DFT results

| Formula | System | Method | Remark | Quadrupole coupling C_Q of ¹⁷O [MHz] |
|---|---|---|---|---|
| amorphous InGaZnO4 with a low mass density of 4.75 g cm⁻³ | O atom (bonded to 2 In and 1 Zn at 1.87 to 2.10 Å), quenched structure 4, no defects | r²SCAN with semicore states | such values missed their lab check; a learned potential made the glass | 5.00 |
| a-GaZnO (Ga:Zn = 1:1) | O atom (bonded to 1 Ga and 2 Zn; 3.39 Å from the defect) at an O vacancy (charge +2; the missing O was bonded to 2 Ga and 1 Zn; nearest metals Zn at 2.7 Å, Ga at 2.7 Å, Ga at 3.1 Å, Zn at 3.7 Å and Ga at 3.8 Å) | HSE06 on r²SCAN geometries | such values missed their lab check; a learned potential made the glass | 4.32 |